Simulation summary

Substitutional Os on the Zr site in monoclinic zirconium(IV) oxide (μ_tot(q = +3) = 1 μB, μ_tot(q = +2) = 2 μB) was studied in DFT-r2SCAN, where its generalised configuration coordinate offset ΔQ between the +3 and +2 charge states equals 1.66 amu^½ Å and its max. atomic displacement, +3/+2 equals 0.10 Å.